Computed values

| formula | symmetry | theory | remark | formation energy per atom [eV per atom] |
|---|---|---|---|---|
| YMnSiN | P4/nmm | MACE-MPA-0 (machine-learned potential) | - | -1.01 |
| AlPt6Zn8 | R-3 | hybrid DFT (HSE06) | doubtful: it includes the strain energy of another functional's geometry | -0.59 |
| Nb3Ru4Ga | R-3m | DFT (r2SCAN) | - | -0.40 |
| Al2CuGaIrNi | I4mm | DFT (PBEsol) | - | -0.49 |
| O4SbSc | P2_1/c | SevenNet-l3i5 (machine-learned potential) | - | -2.33 |
| Sc8Ta | I4/mmm | hybrid DFT (HSE06) | doubtful: it includes the strain energy of another functional's geometry | 0.08 |
| HSSeV | Pm | vdW-DF2 | - | -0.50 |
| BrCl5PtTl2 | I4mm | DFT (r2SCAN) | - | -0.96 |